{"compound": "LaCu2P2(11-20) surface", "space_group": "P-3m1", "system": "7.9 Å film", "method": "PET-OMAD-S (machine-learned potential)", "surface energy γ [J m-2]": 0.91}